Calculated properties

## precursor complex for gas-phase protolysis, MoO2F2 + HN(CH3)2 → MoO2(N(CH3)2)F + HF, spin multiplicity 1
PBE0-D3(BJ)//ωB97X-D3(BJ) results
remark: not checked against measurements
enthalpy relative to the separated reactants at 298 K: -107.5 kJ/mol

## zinc-blende GeSi in F-43m, Au on Si's site, ordered model, charge +1
DFT-PBEsol results
remark: rough, as its electronic state depends on the k-points; the force constants are rough
minimum principal value of the onsite force-constant tensor Φ_ii of the gold atom: 7.4 eV/Å²
on-site force constant of Au along the intermediate principal axis: 7.4 eV/Å²
on-site IFC of Au (stiffest axis): 12.7 eV/Å²

## Hf on Ta's site in amorphous TaC, mean over sites
PBEsol on r2SCAN geometries results
remark: not checked against measurements; a learned potential made the glass
E_sub with μ_Hf and μ_Ta set to the bulk elements: -0.56 eV

## hydroxylated monoclinic HfO2(-111) with 2.3×10¹⁴ cm⁻² terminal and 2.3×10¹⁴ cm⁻² bridging OH groups, reaction O-H* + FeCp2 → O-Fe(C5H5)* + CpH (first ligand exchange), 1.31 nm² supercell
r2SCAN+rVV10 results
remark: not checked against measurements
precursor-state adsorption energy before reaction (negative = bound): -0.86 eV
ΔE_rxn from the separated reactants to the separated products: 0.79 eV
overall reaction energy at the best site found, separated reactants to separated products: 0.68 eV

## bare β-Ga2O3(010), C atom (bonded to O and 2 C, and to O of the surface) of intact adsorbed acetylacetone (enol), coverage 0.73 per nm²
PBEsol ΔSCF on r2SCAN+rVV10 geometries results
remark: not checked against measurements; the surface is metastable, as it has a lower form; at best metastable, as a reacted form is lower; a bond of the surface opens
C 1s BE relative to C coordinated to O and 2 C in acetylacetone vapor (1.31, 1.38 and 1.49 Å from the adjacent heavy atoms): 0.34 eV

## [WOF3(OH)2]²⁻ dissolved in water, octahedral structure, 2S + 1 = 2
ωB97M-V/SMD//B3LYP-D4 with no outer waters results
IAO charge on W: 1.98 e
⟨q_IAO⟩ of the F ligands: -0.69 e
mean q_IAO per OH ligand: -0.55 e
partial charge of the oxo oxygen in the intrinsic atomic orbital basis: -0.82 e
IAO partial charge of the most positively charged hydrogen atom: 0.380 e
electron spin population at the tungsten centre: 0.94

## amorphous In-Ga-Zn oxide (In:Ga:Zn = 1:4:1), O atom (bonded to 3 Ga; 3.83 Å from the defect) at interstitial H (charge -1; as a hydroxyl; nearest metals Zn at 2.4 Å, Ga at 2.5 Å, In at 2.6 Å, Zn at 2.7 Å and Zn at 2.7 Å)
LAK on r2SCAN geometries results
remark: such values missed their lab check; a learned potential made the glass; it may ionize in a larger cell; metals trap two of the electrons, and in HSE06 such forms are almost never as stable as charge +1
NQCC C_Q for ¹⁷O: 3.69 MHz

## a-SiO2 slab carrying 1.4 free OH per nm² of surface, etch step (*O)3SiF + HF(g) + NH3(g) → (*O)2SiF2 + *OH + NH3(g) (HF breaking the Si-O back bond, with NH3 as the proton's relay), cleavage of the 1.65 Å bond of the Si initially coordinated by F at 1.58 Å and O at 1.63, 1.63 and 1.65 Å, cell area 1.45 nm²
r2SCAN+rVV10 results
remark: one patch of a glass that a learned potential made; one site of one small amorphous model; the saddle covers only a later part of the step; the surface is metastable, as it has a lower form
Si-F distance at the transition state (a bond that the reaction forms): 1.64 Å
N-H distance at the transition state (a bond that the reaction forms): 1.03 Å
O-H distance at the transition state (a bond that the reaction forms): 1.50 Å
scissile F–H bond length in the transition structure: 2.59 Å
scissile N–H bond length in the transition structure: 1.11 Å
scissile Si–O bond length in the transition structure: 2.17 Å

## Ni(tmeda)Cl2(ads) + AlCl3(ads) → Ni(tmeda)Cl(ads) + AlCl4(ads) on Ni2Al3(10-11) with Al termination, tmeda: tetramethylethylenediamine
r2SCAN+rVV10//rev-vdW-DF2 results
remark: this method puts whole depositions too far uphill
energy change of the surface reaction, each species adsorbed on its own: 0.15 eV

## polar o-Hf0.5Zr0.5O2 co-doped with cation-site Gd (12.5%) and anion-site F (6.25%), zero stress, one Hf14Zr14Gd4O60F4 special quasirandom structure (SQS)
HSE06 on r2SCAN+rVV10 geometries results
remark: not checked against measurements; 4f levels left out
computed VBM–CBM gap (counting any defect levels): 5.69 eV

## wurtzite GaN in P6_3mc, Fe–vacancy complex (Fe_{Ga}–V_{N}), spin magnetic moments of 5 and 4 μB in charge states +3 and +2, respectively, metastable in charge state +3
DFT (r2SCAN) results
remark: one charge would lose its carrier to a band
ΔQ (+3/+2): 2.47 amu^½ Å
largest single-atom relaxation between charge states +3 and +2: 0.15 Å

## Ni deposition on an Ni(111) substrate by thermal ALD with sequential exposures to Ni(CH2CHCH2)2 and then O2, doses: 10 Pa for 2 s then 100 Pa for 10 s, with 5 s purges
a mean-field microkinetic model on optB88-vdW//rev-vdW-DF2 (worse than guessing on published processes) results
remark: this model missed its lab check; the growth of metal is probably false, as such processes give oxides; the model has no sink for the precursor's carbon, so any that stays limits growth; no sign that the precursor is stable; saturation is unsure, as dense layers rebuild the surface
top of the ALD temperature window over a 50 to 400 °C sweep: 225 °C

## SiC in P6_3mc, S_C at the C core of the vacancy-type Frank partial dislocation, 4H, 1/4[0001] Burgers vector, ⟨11-20⟩ line, (0001) fault, lowest core configuration found, one defect per 12.3 Å of dislocation line
DFT (r2SCAN) results
remark: this method missed its lab check in Si
defect–dislocation binding energy at midgap E_F, q = +1 at the core and q = +2 in the bulk, positive for attraction: 1.84 eV
segregation energy to the dislocation for charge state +2, sign chosen so that positive means attraction: 1.37 eV
segregation energy to the dislocation for charge state +1, sign chosen so that positive means attraction: 2.64 eV
segregation energy to the dislocation for charge state 0, sign chosen so that positive means attraction: 3.37 eV

## an adatom of Ga on free-standing monolayer 2H-MoS2
rev-vdW-DF2 results
equilibrium charge state at midgap: 1 e

## a-InGaZnO (In:Ga:Zn = 2:3:1), O atom (bonded to 3 Ga; 3.32 Å from the defect) at an O vacancy holding one H (charge -1; as H on metal; the missing O was bonded to 1 In, 2 Ga and 1 Zn; nearest metals Zn at 1.6 Å, Ga at 2.0 Å, Ga at 2.1 Å, In at 2.5 Å and Ga at 2.9 Å)
HSE06 on r2SCAN geometries results
remark: such values missed their lab check; a learned potential made the glass; it may ionize in a larger cell; metals trap two of the electrons, and in HSE06 such forms are almost never as stable as charge +1
NQCC C_Q for ¹⁷O: 5.50 MHz

## IrSi in Pnma, solute Fe atoms, rich limits from the elemental reference phases or the onset of spontaneous vacancy formation, neglecting secondary compound phases
optB86b-vdW on r2SCAN geometries results
remark: the same calculation in r2SCAN missed its lab check; this route is in doubt
activation energy for Ir-vacancy-mediated diffusion at equilibrium under Ir-rich conditions, referenced to the most stable site: 4.17 eV
activation energy for Ir-vacancy-mediated diffusion at equilibrium under Si-rich conditions, referenced to the most stable site: 2.88 eV

## GaAs(110) passivated with OH on Ga and H on As, one on each top-layer atom, reaction O-H* + WF6 → O-WF5* + HF (first ligand exchange), 1.35 nm² supercell
r2SCAN+rVV10 results
interatomic distance of the newly created W-O bond in the reaction product: 1.79 Å

## HCOOH* → COOH* + H* on Mo(321) precovered with 5.4 I/nm², supercell area of 1.11 nm²
harmonic transition-state theory on RPBE//rev-vdW-DF2 results
remark: the layer rearranges into a higher form than its reference, and a lower one may exist; any barrier to entering the layer is left out; no saddle, as the path falls straight to the products
base-10 logarithm of the reaction probability per incident gas molecule at 300 °C, if not blocked by the layer: -11.6

## the reaction CoH(PF3)4* → Co(PF3)4* + H* on Co/Si-terminated CoSi2(110)
harmonic transition-state theory on rev-vdW-DF2 results
remark: this method missed its lab check on barriers
log10 of the forward rate constant in s⁻¹ at 200 °C: 8.0
log10 of the forward rate constant in s⁻¹ at 300 °C: 8.8
log10 of the forward rate constant in s⁻¹ at 400 °C: 9.5
log10 of the site-normalized backward rate constant in s⁻¹ at unit coverages, 300 °C: 11.8
log10 of the reactive sticking coefficient at 300 °C: -4.4

## α-Al2O3 (0001) (hydroxylated, bridging OH: 15.3 nm⁻²), C atom (in C4H10O2Si; bonded to 3 H and C; one of 2 alike) of the adsorbed product of the step O-H* + O-Si(OEt)3* → (O)2Si(OEt)2* + EtOH (earlier: Si(OEt)4 binds at O-H and loses OEt as EtOH), adsorbed at an areal density of 0.73/nm²
HSE06 ΔSCF on r2SCAN+rVV10 geometries results
remark: its lab check passed, but had no case like this; the product may have lower forms
C 1s BE (vs. E_vac of the adsorbate-free surface, one-point calibration to experiment): 289.44 eV

## polar orthorhombic (Pca21) ZrO2 with Al on 6.25% of the cation sites and compensating vacancies on 1.56% of the O sites, with the dopants filling adjacent cation planes in turn, normal to the polar phase's c axis, stress-free, Zr30Al2O63 cell, uniform polarization reversal with oxygen crossing the cation planes, through Pbcm
HSE06 on r2SCAN+rVV10 geometries results
computed VBM–CBM gap (at the transition state): 5.30 eV

## clean, adatom-reconstructed silicon(111)-2×2 surface, band of the symmetric Ge-H stretch of GeH3 bonded to Si (2 modes per cell) at the reacting site after the step Ge2H6(g) → GeH3* + GeH3* (at an adatom and the nearest rest atom (bare Si and bare Si)), 1.5 nm² surface cell
DFT-PBEsol results
remark: the product may have lower forms
⟨d⟩ of the stretching bonds: 1.538 Å

## H2(ads) → 2 H(ads) on Ru(0001) covered with 5.9 C2H5 nm⁻², supercell area of 1.02 nm²
r2SCAN+rVV10//rev-vdW-DF2 results
remark: the same calculation in rev-vdW-DF2 missed its lab check on clean surfaces' barriers; any barrier to entering the layer is left out; no saddle, as the path falls straight to the products; the top lies below the separated reactants or products
maximum energy along the proposed reaction path, relative to the gas-phase reactant: -0.25 eV

## HfSiO4 in I4_1/amd, Al–Ti complex (Al_{Si}–Ti_{Hf}), charge +2, spin 3/2, about C1 symmetry, nucleus: O with 1 Si at 1.66 Å and 1 Hf at 2.11 Å, 3.49 Å from the atom with the most spin
r2SCAN on HSE06 geometries results
¹⁷O quadrupole coupling constant: -8.55 MHz
spin density integrated over the atom's Voronoi cell: 0.552 electrons